Simulation summary

With transition-state theory on rev-vdW-DF2//r2SCAN+rVV10, we obtain for the reaction O-H* + MoCl5 → O-MoCl4* + HCl on TiN(111) with θ(O) = 1 at the next N sites and θ(H) = 1/3 on top of the O (at a gas pressure of 10 Pa, in a 0.93 nm² simulation cell) (remark: this method missed its lab check on sticking probabilities; includes a rearrangement of the surface; the saddle may be that of another motion) a Arrhenius activation energy of the reaction from the adsorbed state (250 °C) of 0.77 eV and a log10 of the rate constant of the reaction from the adsorbed state in s⁻¹ (250 °C) of 6.7. Calculations on the reaction C5H14NSi* + NH3 → SiMe3(NMe2) + NH2* at a full inhibitor layer of (dimethylamino)trimethylsilane (bound by SiMe3(NMe2) → SiC5H14N* + ½ H2; 1.9 per nm²) on bare Ru(0001) (1.57 nm² cell, gas at 10 Pa) with transition-state theory on r2SCAN+rVV10 (remark: this method missed its lab check on layers' densities and losses) yield a Arrhenius activation energy of the reaction from the adsorbed state (250 °C) of 1.39 eV, a log10 of the prefactor of the reaction from the adsorbed state in s⁻¹ (250 °C) of 13.4, a log10 of the rate constant of the reaction from the adsorbed state in s⁻¹ (250 °C) of 0.0, a log10 of the reverse rate constant in s⁻¹ (250 °C) of 2.5, a Arrhenius activation energy of desorption of the gaseous product (250 °C) of 0.98 eV and a log10 of the prefactor of desorption of the gaseous product in s⁻¹ (250 °C) of 19.1. With transition-state theory on r2SCAN+rVV10, we obtain for the reaction O-H* + HfCp2Me2 → O-Hf(C5H5)2Me* + CH4 (HfCp2Me2 = bis(cyclopentadienyl)dimethylhafnium) on amorphous HfO2 surface bearing 6.7 OH groups per nm² (at a gas pressure of 10 Pa, in a 1.19 nm² simulation cell) (remark: this method missed its lab check on sticking probabilities; one patch of a glass that a learned potential made) a Arrhenius activation energy of the reaction from the adsorbed state (250 °C) of 0.71 eV, a log10 of the prefactor of the reaction from the adsorbed state in s⁻¹ (250 °C) of 11.3, a log10 of the rate constant of the reaction from the adsorbed state in s⁻¹ (250 °C) of 4.4, a log10 of the reverse rate constant in s⁻¹ (250 °C) of -10.9 and a log10 of the reaction probability per collision (250 °C) of -2.7. Calculations on the reaction Si-H* + PH3 → Si-PH2* + H2 on H-passivated Si(110) with a single H bonded to every outermost Si atom (at a gas pressure of 10 Pa, in a 1.25 nm² simulation cell) with transition-state theory on HSE06-D3(BJ)//r2SCAN+rVV10 (remark: r2SCAN+rVV10 missed its lab check on sticking probabilities; with estimated vibrations) yield a Arrhenius activation energy of the reaction from the adsorbed state (250 °C) of 2.05 eV, a log10 of the rate constant of the reaction from the adsorbed state in s⁻¹ (250 °C) of -8.8, a log10 of the reverse rate constant in s⁻¹ (250 °C) of -7.4 and a log10 of the reaction probability per collision (250 °C) of -21.3. Calculations on the reaction [C2H3O2]* + Ru(EtCp)2 → EtCp* + [C2H3O2]Ru(EtCp)* (Ru(EtCp)2 = bis(ethylcyclopentadienyl)ruthenium) at a full inhibitor layer of acetic acid (bound by AcOH → C2H3O2* + ½ H2; 6.7 per nm²) on bare Cu(111) (1.48 nm² cell, gas at 10 Pa) with transition-state theory on r2SCAN+rVV10 (remark: not checked against measurements; a surface atom is drawn up, over an unknown barrier; from a constrained structure, not a true saddle; with estimated vibrations) yield a Arrhenius activation energy of the reaction from the adsorbed state (250 °C) of 4.50 eV, a log10 of the prefactor of the reaction from the adsorbed state in s⁻¹ (250 °C) of 13.9, a log10 of the rate constant of the reaction from the adsorbed state in s⁻¹ (250 °C) of -29.5 and a log10 of the reaction probability per collision (250 °C) of -43.8. Calculations on the reaction Ru(chd)(CO)3 → Ru(chd)(CO)2* + CO (Ru(chd)(CO)3 = tricarbonyl(1,3-cyclohexadiene)ruthenium) at a full inhibitor layer of acetic acid (bound by AcOH + NH2* → C2H3O2* + NH3; 4.3 per nm²), less one molecule per cell, on amorphous Si3N4 film surface with NH2 and NH site densities of 4.3 and 4.3 nm⁻², respectively (at a gas pressure of 10 Pa, in a 1.16 nm² simulation cell) with transition-state theory on rev-vdW-DF2//r2SCAN+rVV10 (remark: not checked against measurements; an unconfirmed saddle; its edge-sharing tetrahedra may be unusually reactive; one patch of a glass that a learned potential made; the slab has a lower form; with estimated vibrations) yield a Arrhenius activation energy of the reaction from the adsorbed state (250 °C) of 1.68 eV, a log10 of the rate constant of the reaction from the adsorbed state in s⁻¹ (250 °C) of -2.4, a log10 of the reverse rate constant in s⁻¹ (250 °C) of 8.3 and a log10 of the reaction probability per collision (250 °C) of -15.4. Calculations on the reaction C2H3O2* + H2O → AcOH + OH* at a full inhibitor layer of acetic acid (bound by AcOH + OH* → C2H3O2* + H2O; 3.4 per nm²) on amorphous WO3 surface bearing 4.1 OH groups per square nanometer, a model of the native oxide on W metal (at a gas pressure of 10 Pa, in a 1.46 nm² simulation cell) with transition-state theory on optB88-vdW//r2SCAN+rVV10 (remark: r2SCAN+rVV10 missed its lab check on layers' densities and losses; a higher saddle may lie on the way; one patch of a glass that a learned potential made; other bonds change too) yield a Arrhenius activation energy of the reaction from the adsorbed state (250 °C) of 1.73 eV, a log10 of the rate constant of the reaction from the adsorbed state in s⁻¹ (250 °C) of -4.0 and a log10 of the reverse rate constant in s⁻¹ (250 °C) of -5.4. Calculations on the reaction HfCp(NMe2)3 → C11H22HfN3* + H* (by C-H scission; HfCp(NMe2)3 = (cyclopentadienyl)tris(dimethylamido)hafnium) at a full inhibitor layer of pyridine (bound by pyridine → C5H4N* + ½ H2; 4.7 per nm²), less one molecule per cell, on clean (110) facet of W (at a gas pressure of 10 Pa, in a 1.48 nm² simulation cell) with transition-state theory on rev-vdW-DF2//r2SCAN+rVV10 (remark: not checked against measurements; the inhibitors move aside, over an unknown barrier; with estimated vibrations) yield a Arrhenius activation energy of the reaction from the adsorbed state (250 °C) of 1.25 eV, a log10 of the rate constant of the reaction from the adsorbed state in s⁻¹ (250 °C) of -3.8 and a log10 of the reaction probability per collision (250 °C) of -14.8. With transition-state theory on rev-vdW-DF2//r2SCAN+rVV10, we obtain for the reaction Ru(dmbd)(CO)3 → Ru(dmbd)(CO)2* + CO (Ru(dmbd)(CO)3 = tricarbonyl(2,3-dimethylbutadiene)ruthenium) on amorphous TiO2 surface bearing 4.1 OH groups per nm² (at a gas pressure of 10 Pa, in a 1.46 nm² simulation cell) (remark: this method missed its lab check on sticking probabilities; one patch of a glass that a learned potential made; with estimated vibrations) a Arrhenius activation energy of the reaction from the adsorbed state (250 °C) of 1.71 eV, a log10 of the rate constant of the reaction from the adsorbed state in s⁻¹ (250 °C) of -3.3, a log10 of the reverse rate constant in s⁻¹ (250 °C) of 8.8 and a log10 of the reaction probability per collision (250 °C) of -14.7. With transition-state theory on optB88-vdW//r2SCAN+rVV10, we obtain for the reaction Ge-H* + PCl3 → Ge-Cl* + PHCl2 on hydrogen-passivated Si0.5Ge0.5(100)-(2×1) surface with a single H on every dimer atom (at a gas pressure of 10 Pa, in a 1.22 nm² simulation cell) (remark: r2SCAN+rVV10 missed its lab check on sticking probabilities; a lower path may exist; one random arrangement of the alloy) a Arrhenius activation energy of the reaction from the adsorbed state (250 °C) of 1.05 eV, a log10 of the rate constant of the reaction from the adsorbed state in s⁻¹ (250 °C) of 1.9, a log10 of the reverse rate constant in s⁻¹ (250 °C) of -1.6 and a log10 of the reaction probability per collision (250 °C) of -10.8. With transition-state theory on r2SCAN+rVV10, we obtain for the reaction O-H* + Hf(NMe2)4 → O-Hf(NMe2)3* + HNMe2 (Hf(NMe2)4 = tetrakis(dimethylamido)hafnium) at a full inhibitor layer of aniline (bound by aniline + OH* → C6H6N* + H2O; 4.2 per nm²), less one molecule per cell, on Cu2O(100) surface bearing 5.6 bridging OH groups per nm², representing the native oxide of copper (at a gas pressure of 10 Pa, in a 1.43 nm² simulation cell) (remark: not checked against measurements; with estimated vibrations) a Arrhenius activation energy of the reaction from the adsorbed state (250 °C) of 1.44 eV, a log10 of the prefactor of the reaction from the adsorbed state in s⁻¹ (250 °C) of 8.8, a log10 of the rate constant of the reaction from the adsorbed state in s⁻¹ (250 °C) of -5.1, a log10 of the reverse rate constant in s⁻¹ (250 °C) of 8.1 and a log10 of the reaction probability per collision (250 °C) of -16.4. With transition-state theory on rev-vdW-DF2//r2SCAN+rVV10, we obtain for the reaction O-H* + MoO2Cl2 → O-MoO2Cl* + HCl at a full inhibitor layer of trimethoxy(propyl)silane (bound by Si(nPr)(OMe)3 + H* → SiC5H13O2* + CH4O; 1.6 per nm²), less one molecule per cell, on amorphous Ta2O5 surface bearing 4.7 OH groups per nm² (at a gas pressure of 10 Pa, in a 1.27 nm² simulation cell) (remark: not checked against measurements; an unconfirmed saddle; one patch of a glass that a learned potential made; the slab has a lower form; with estimated vibrations) a Arrhenius activation energy of the reaction from the adsorbed state (400 °C) of 0.60 eV, a log10 of the rate constant of the reaction from the adsorbed state in s⁻¹ (400 °C) of 8.7 and a log10 of the reaction probability per collision (400 °C) of -2.0. Calculations on the reaction O-H* + Hf(MeCp)2Me2 → O-Hf(MeCp)2Me* + CH4 (Hf(MeCp)2Me2 = dimethylbis(methylcyclopentadienyl)hafnium) at a full inhibitor layer of (dimethylamino)trimethylsilane (bound by SiMe3(NMe2) + H* → SiC3H9* + C2H7N; 2.8 per nm²) on amorphous SiO2 surface bearing 4.1 OH groups per nm² (at a gas pressure of 10 Pa, in a 1.45 nm² simulation cell) with transition-state theory on r2SCAN+rVV10 (remark: not checked against measurements; from a constrained structure, not a true saddle; one patch of a glass that a learned potential made; the slab has a lower form; with estimated vibrations) yield a Arrhenius activation energy of the reaction from the adsorbed state (250 °C) of 2.29 eV, a log10 of the prefactor of the reaction from the adsorbed state in s⁻¹ (250 °C) of 12.2, a log10 of the rate constant of the reaction from the adsorbed state in s⁻¹ (250 °C) of -9.9 and a log10 of the reaction probability per collision (250 °C) of -23.3. With transition-state theory on optB88-vdW//r2SCAN+rVV10, we obtain for the reaction Mo(CO)6 → Mo(CO)5* + CO at a full inhibitor layer of butyl(dimethylamino)dimethylsilane (bound by SiMe2(nBu)(NMe2) + H* → SiC6H15* + C2H7N; 2.7 per nm²), less one molecule per cell, on amorphous Al2O3 surface bearing 7.2 OH groups per nm² (at a gas pressure of 10 Pa, in a 1.11 nm² simulation cell) (remark: not checked against measurements; one patch of a glass that a learned potential made; the reference layer relaxed to a lower form; the slab has a lower form; with estimated vibrations) a Arrhenius activation energy of the reaction from the adsorbed state (250 °C) of 1.69 eV, a log10 of the rate constant of the reaction from the adsorbed state in s⁻¹ (250 °C) of -4.0, a log10 of the reverse rate constant in s⁻¹ (250 °C) of 4.1 and a log10 of the reaction probability per collision (250 °C) of -15.3. Calculations on the reaction HfCl4 → HfCl3* + Cl* at a full inhibitor layer of butanethiol (bound by BuSH → C4H9S* + H*; 2.5 per nm²), less one molecule per cell, on clean TiC(100) (at a gas pressure of 10 Pa, in a 1.21 nm² simulation cell) with transition-state theory on rev-vdW-DF2//r2SCAN+rVV10 (remark: not checked against measurements; with estimated vibrations) yield a Arrhenius activation energy of the reaction from the adsorbed state (250 °C) of 1.20 eV, a log10 of the rate constant of the reaction from the adsorbed state in s⁻¹ (250 °C) of 1.5, a log10 of the reverse rate constant in s⁻¹ (250 °C) of 11.7 and a log10 of the forward rate per site in s⁻¹, ignoring the reverse reaction (250 °C) of 1.5. Calculations on the reaction [C2H5O]* + MoO2Cl2 → Cl* + [C2H5O]MoO2Cl at a full inhibitor layer of ethanol (bound by EtOH → C2H5O* + H*; 5.1 per nm²) on bare (001) face of TiSi2 in the C54 structure (Strukturbericht notation) (at a gas pressure of 10 Pa, in a 1.57 nm² simulation cell) with transition-state theory on rev-vdW-DF2//r2SCAN+rVV10 (remark: not checked against measurements; from a constrained structure, not a true saddle; the slab has a lower form; the top may be a constrained point on the way into the layer; with estimated vibrations) yield a Arrhenius activation energy of the reaction from the adsorbed state (400 °C) of 0.63 eV, a log10 of the rate constant of the reaction from the adsorbed state in s⁻¹ (400 °C) of 7.0 and a log10 of the reaction probability per collision (400 °C) of -6.5. Calculations on the reaction Ru(EtCp)2 → C14H17Ru* + H* (by C-H scission; Ru(EtCp)2 = bis(ethylcyclopentadienyl)ruthenium) at a full inhibitor layer of butanethiol (bound by BuSH → C4H9S* + ½ H2; 5.9 per nm²) on clean (110) facet of Mo (at a gas pressure of 10 Pa, in a 1.54 nm² simulation cell) with transition-state theory on rev-vdW-DF2//r2SCAN+rVV10 (remark: not checked against measurements; from a constrained structure, not a true saddle; the inhibitors move aside, over an unknown barrier; with estimated vibrations) yield a Arrhenius activation energy of the reaction from the adsorbed state (250 °C) of 4.53 eV, a log10 of the rate constant of the reaction from the adsorbed state in s⁻¹ (250 °C) of -30.8 and a log10 of the reaction probability per collision (250 °C) of -45.9. Calculations on the reaction O-H* + Hf(NMe2)4 → O-Hf(NMe2)3* + HNMe2 (with further changes of bonds; Hf(NMe2)4 = tetrakis(dimethylamido)hafnium) on amorphous Si2N2O surface model with NH2, OH and NH groups at respective areal densities of 1.7, 3.4 and 3.4 nm⁻² (at a gas pressure of 10 Pa, in a 1.18 nm² simulation cell) with transition-state theory on ωB97M-V//r2SCAN+rVV10 (remark: r2SCAN+rVV10 missed its lab check on sticking probabilities; crowded by its periodic images; its edge-sharing tetrahedra may be unusually reactive; one patch of a glass that a learned potential made; the adsorbed molecule has a nearly broken bond; the slab has a lower form; with estimated vibrations) yield a Arrhenius activation energy of the reaction from the adsorbed state (250 °C) of 0.10 eV and a log10 of the rate constant of the reaction from the adsorbed state in s⁻¹ (250 °C) of 10.3.